Computed values

formula & space group & case & functional & remark & result \\
\hline
Ir$_2$CuPt & Fm$\bar{3}$m & - & r2SCAN meta-GGA & - & density of states within about 0.2 eV of the Fermi level 1.165 states/eV per atom; mean Fermi velocity 2.457 10⁵ m/s \\
Sr$_2$ZnGa$_3$Al$_4$ & P$\bar{4}$m2 & - & r²SCAN+SOC & - & density of states within about 0.2 eV of the Fermi level 0.176 states/eV per atom \\
Nb$_2$MoCo & P4/mmm & +3.6% strain applied along the [001] axis & TASK & - & density of states within about 0.2 eV of the Fermi level 0.607 states/eV per atom; mean Fermi velocity 4.130 10⁵ m/s; spin polarisation near the Fermi level 43.80 %; largest spin moment on one atom 1.697 μB \\
LaCuGa2Al4 & P4/mmm & - & DFT (PBEsol) & - & density of states within about 0.2 eV of the Fermi level 0.263 states/eV per atom; shear modulus (Hill average) 49.94 GPa; Young's modulus (Hill average) 126.0 GPa; elastic constant C11 127.2 GPa; elastic constant C12 65.90 GPa; elastic constant C13 62.17 GPa \\
NaMoCl$_6$ & R$\bar{3}$ & +3% strain applied along the [0001] axis & DFT-LDA & - & density of states within about 0.2 eV of the Fermi level 0.734 states/eV per atom; spin polarisation near the Fermi level 92.78 %; largest spin moment on one atom 0.809 μB; energy relative to the unstrained cell 2.198 meV/atom; uniaxial stress, positive in tension 0.930 GPa \\
HfRh$_2$Ni & P4/mmm & - & r2SCAN meta-GGA & - & density of states within about 0.2 eV of the Fermi level 0.952 states/eV per atom; mean Fermi velocity 3.314 10⁵ m/s \\
TaAl & P2$_1$3 & in the unit cell of TaSi & HSE06 hybrid DFT & - & density of states within about 0.2 eV of the Fermi level 0.517 states/eV per atom \\
europium dicarbide & I4/mmm & (001) in-plane biaxial strain of +2% & DFT (PBEsol) & doubtful: the average over energy may be far from the value at the Fermi level itself, and can even change the other way & density of states within about 0.2 eV of the Fermi level 2.407 states/eV per atom; mean Fermi velocity 0.617 10⁵ m/s; spin polarisation near the Fermi level 94.92 % \\
In3WTe2 & I4/mmm & - & r2SCAN meta-GGA & - & density of states within about 0.2 eV of the Fermi level 0.606 states/eV per atom \\
LaZnSi & P-6m2 & +3% biaxial strain in the (0001) plane & DFT (PBEsol) & - & density of states within about 0.2 eV of the Fermi level 0.830 states/eV per atom; mean Fermi velocity 2.917 10⁵ m/s; energy relative to the unstrained cell 21.58 meV/atom; mean in-plane stress, positive in tension 5.116 GPa \\
CoAg5 & P4/mmm & - & HSE06 hybrid DFT & - & density of states within about 0.2 eV of the Fermi level 0.295 states/eV per atom; spin polarisation near the Fermi level -25.05 %; largest spin moment on one atom 2.434 μB \\
TiIrRhPt & Pmmm & -3% strain applied along the [100] axis & HSE06 hybrid DFT & - & density of states within about 0.2 eV of the Fermi level 0.301 states/eV per atom; mean Fermi velocity 7.237 10⁵ m/s; energy relative to the unstrained cell 14.97 meV/atom; uniaxial stress, positive in tension -10.89 GPa \\
LaAuZn2Sn & I4mm & on the lattice of SrAuZn2Sn & r2SCAN meta-GGA & - & density of states within about 0.2 eV of the Fermi level 0.395 states/eV per atom; Drude plasma energy (mean over directions) 4.878 eV; Drude plasma energy (in the basal plane) 4.902 eV; Drude plasma energy (along c) 4.828 eV; resistivity times mean free path, ρλ (mean over directions) 15.48 10⁻¹⁶ Ω m²; resistivity times mean free path, ρλ (in the basal plane) 14.58 10⁻¹⁶ Ω m² \\
HfPS & P4/nmm & - & r2SCAN meta-GGA & - & density of states within about 0.2 eV of the Fermi level 0.258 states/eV per atom; Drude plasma energy (mean over directions) 5.246 eV; Drude plasma energy (in the basal plane) 6.281 eV; Drude plasma energy (along c) 1.908 eV; resistivity times mean free path, ρλ (mean over directions) 15.92 10⁻¹⁶ Ω m²; resistivity times mean free path, ρλ (in the basal plane) 11.40 10⁻¹⁶ Ω m² \\
Mg$_2$AgZn$_2$Hg & C2/m & (001) in-plane biaxial strain of +1.5% & BEEF-vdW & - & density of states within about 0.2 eV of the Fermi level 0.306 states/eV per atom; mean in-plane stress, positive in tension 1.652 GPa \\
FeCu2Ga4 & I4/mmm & -2% biaxial strain in the (100) plane & DFT (PBEsol) & - & density of states within about 0.2 eV of the Fermi level 0.479 states/eV per atom; energy relative to the unstrained cell 9.168 meV/atom; mean in-plane stress, positive in tension -5.536 GPa \\
NbRu$_5$ & P$\bar{6}$2m & - & WC & - & density of states within about 0.2 eV of the Fermi level 1.015 states/eV per atom \\
Mn$_3$FeNi$_2$ & P4/mmm & (110) in-plane biaxial strain of +3% & r2SCAN meta-GGA & - & density of states within about 0.2 eV of the Fermi level 0.468 states/eV per atom; spin polarisation near the Fermi level -35.67 %; largest spin moment on one atom 3.794 μB; energy relative to the unstrained cell 12.35 meV/atom; mean in-plane stress, positive in tension 3.683 GPa \\
ordered ZrS$_{1.5}$Te$_{0.5}$ & P3m1 & - & vdW-DF-C09 & - & density of states within about 0.2 eV of the Fermi level 0.255 states/eV per atom \\
IrAgCu$_3$ & Cm & (001) in-plane biaxial strain of +2.4% & r²SCAN+rVV10 & - & density of states within about 0.2 eV of the Fermi level 0.549 states/eV per atom \\
BaPt$_2$In$_2$ & I4/mmm & - & r2SCAN meta-GGA & - & density of states within about 0.2 eV of the Fermi level 0.561 states/eV per atom; Drude plasma energy (mean over directions) 5.340 eV; Drude plasma energy (in the basal plane) 5.688 eV; Drude plasma energy (along c) 4.568 eV; resistivity times mean free path, ρλ (mean over directions) 12.53 10⁻¹⁶ Ω m²; resistivity times mean free path, ρλ (in the basal plane) 10.66 10⁻¹⁶ Ω m² \\
InZn & I4$_1$/amd & in the unit cell of InSn & vdW-DF-cx & - & density of states within about 0.2 eV of the Fermi level 0.483 states/eV per atom; mean Fermi velocity 12.05 10⁵ m/s \\
V$_3$Mo$_2$ & R$\bar{3}$m & -2.25% strain applied along the [0001] axis & HSE06 hybrid DFT & - & density of states within about 0.2 eV of the Fermi level 0.614 states/eV per atom; energy relative to the unstrained cell 4.126 meV/atom; uniaxial stress, positive in tension -3.850 GPa \\
Sc4LiCu & Cmmm & - & DFT (PBEsol) & - & density of states within about 0.2 eV of the Fermi level 1.583 states/eV per atom; spin polarisation near the Fermi level 3.80 %; shear modulus (Hill average) 31.10 GPa; Young's modulus (Hill average) 79.73 GPa; largest spin moment on one atom 0.140 μB; Poisson's ratio (Hill average) 0.282 \\